At the transition-state theory on HSE06-D3(BJ)//r²SCAN+rVV10 level, the etch step (*Si)GeCl3 + HF(g) → *SiH + GeCl3F(g) (HF breaking the last Ge-Si back bond) on Si(111), with one H on each top Si atom (1.15 nm² cell) (remark: r2SCAN+rVV10 missed its lab check on barriers) shows a log10 of the rate of crossing the barrier in s⁻¹ (from the gas at 1 Torr, per free site, 25 °C) of -34.4, a log10 of the rate of crossing the barrier in s⁻¹ (from the gas at 1 Torr, per free site, 250 °C) of -18.5, a log10 of the rate of crossing the barrier in s⁻¹ (from the gas at 1 Torr, per free site, 600 °C) of -9.8, a log10 of the rate constant of crossing the barrier in s⁻¹ (from the adsorbed state, 25 °C) of -28.7 and a log10 of the rate constant of crossing the barrier in s⁻¹ (from the adsorbed state, 250 °C) of -11.4.
At the transition-state theory on HSE06-D3(BJ)//r²SCAN+rVV10 with a ωB97M-V cluster correction level, the reaction O-MoCl4* + HCOOH → O-MoCl3(O2CH)* + HCl (co-reactant's ligand exchange; following O-H* + MoCl5 → O-MoCl4* + HCl; the grafted Mo is bonded to one O of the surface) on α-cristobalite SiO2(101) with 4.9 single silanols per nm² (1.63 nm² cell) (remark: r2SCAN+rVV10 missed its lab check on barriers; a lower path may exist) shows a log10 of the rate of crossing the barrier in s⁻¹ (from the gas at 1 Torr, per free site, 100 °C) of 1.2, a log10 of the rate of crossing the barrier in s⁻¹ (from the gas at 1 Torr, per free site, 200 °C) of 1.2, a log10 of the rate of crossing the barrier in s⁻¹ (from the gas at 1 Torr, per free site, 300 °C) of 1.2, a log10 of the rate of crossing the barrier in s⁻¹ (from the gas at 1 Torr, per free site, 400 °C) of 1.3, a log10 of the rate constant of crossing the barrier in s⁻¹ (from the adsorbed state, 100 °C) of 2.5 and a log10 of the rate constant of crossing the barrier in s⁻¹ (from the adsorbed state, 200 °C) of 4.8.